Calculated properties

formula	case	theory	remark	¹⁷O quadrupolar coupling constant C_Q [MHz]
amorphous InGaZnO_x (In/Ga/Zn molar ratio 2/3/1)	O atom (bonded to 1 In, 2 Ga and 1 Zn; 3.92 Å from the defect) at an O vacancy with one H 6.0 Å away (charge -1; as H on metal; the missing O was bonded to 1 In and 2 Ga; the metals nearest to the vacant site are In at 2.0 Å, Zn at 2.3 Å, Ga at 2.5 Å, Ga at 3.0 Å and In at 3.1 Å)	HSE06 on r2SCAN geometries	such values missed their lab check; a learned potential made the glass; it may ionize in a larger cell; metals trap two of the electrons, and in HSE06 such forms are almost never as stable as charge +1	-3.14